At the r²SCAN level, GaNiFeMn [F-43m] (remark: without LO-TO splitting) shows a top optical phonon of 271 cm⁻¹.
According to GGA-PBEsol, InZnAu₄Ba [I-4m2] has a density of 12.79 g/cm³, a mean distance to the nearest neighbour of 2.830 Å, a lattice constant a of 7.174 Å, a lattice constant c of 5.577 Å and a mean distance from the Ba site to its 20 nearest neighbours of 3.526 Å.
According to r²SCAN, AlCuNiTi [F-43m] (at p = 12 GPa) has a lattice constant a of 5.785 Å, a density of 6.761 g/cm³, a mean distance to the nearest neighbour of 2.505 Å, a shortest distance from Ti to its first shell of neighbours of 2.505 Å, a longest distance from Ti to its first shell of neighbours of 2.505 Å and a change in volume of -6.136 %.
At the optB88-vdW level, LiAg2NbSeS3 [Cm] shows a computed band gap of 1.38 eV.
According to GGA-PBEsol, OsLiF₆ [P312] has a net moment of 0.38 μB per atom.
At the HSE level, Ag₂LaSrP₂ [P-3m1] (remark: without LO-TO splitting) shows a top optical phonon of 265 cm⁻¹.
According to LAK, TiCu2Zn [F-43m] has a density of states within about 0.2 eV of the Fermi level of 0.424 states/eV per atom and a mean Fermi velocity of 3.947 10⁵ m/s.
According to HSE, ordered Sc₀.₇₅Al₀.₂₅N [I4/mmm] (at p = 10 GPa) has a computed band gap of 1.32 eV.
According to HSE, ordered Sc₀.₈₇₅Ga₀.₁₂₅N [Cmmm] (in the Sc₇InN₈ lattice) has a computed smallest direct gap of 1.379 eV.
At the r²SCAN level, Cs2KLaF6 [Fm-3m] shows a volume of 22.8 Å³ per atom.
According to HISS+SOC, CoRuZrP₂ [I-4m2] has a density of states within about 0.2 eV of the Fermi level of 0.272 states/eV per atom.
According to HSE, Ag₂K₂SeTe [P-6m2] has an energy of formation of -0.78 eV per atom.
At the PET-OMat-S (machine-learned potential) level, La2CuPtAu2Ge4 [C222] shows a volume of 20.2 Å³ per atom.
At the r²SCAN level, BaCaCd2Ag2 [P-3m1] (on the lattice of BaCaAu2Ag2) shows a resistivity at 300 K of 26.0 μΩ cm.
At the vdW-DF-cx level, CoFeS₂ [P-4m2] shows a volume of 15.2 Å³ per atom.
At the rVV10 level, SiS [Cmc21] shows a lattice constant a of 3.356 Å, a lattice constant b of 13.45 Å, a lattice constant c of 3.975 Å, a density of 2.227 g/cm³, a mean distance to the nearest neighbour of 2.180 Å and a shortest distance from S to its first shell of neighbours of 2.180 Å. Measurements on SiS (phase not stated) find a density of 1.853 g/cm³ (288 K).
According to HISS, SiGe₄C [I-4m2] (at p = 3 GPa) (remark: doubtful) has a computed band gap of 0.40 eV.
According to HSE, GaIn₂La₃ [P-3m1] (-0.75% [11-20] uniaxial strain) has a lowest optical phonon at the zone centre (negative if imaginary) of 62.11 cm⁻¹.
At the HISS level, Hf₆N₂O [P-31m] (at p = 5 GPa) shows a density of states within about 0.2 eV of the Fermi level of 0.480 states/eV per atom.
At the WC level, Ru₂WTa₂ [I4mm] shows a density of states within about 0.2 eV of the Fermi level of 1.390 states/eV per atom.
According to r²SCAN, NiPtRu₂ [Cmmm] (under biaxial strain of +1.6% in the (100) plane) has a resistivity at 300 K of 16.1 μΩ cm.
According to HSE, ordered Mg₀.₅Cd₀.₅Se [P-4m2] (remark: doubtful: it includes the strain energy of another functional's geometry) has an energy of formation of -1.08 eV per atom.
At the GGA-PBEsol level, Zn₄BaGe₂Si [P4/mmm] shows a density of states within about 0.2 eV of the Fermi level of 0.243 states/eV per atom.
According to r²SCAN, W10AgAu [C2/m] (on the lattice of Ta10AgAu) has a density of states within about 0.4 eV of the Fermi level of 0.644 states/eV per atom.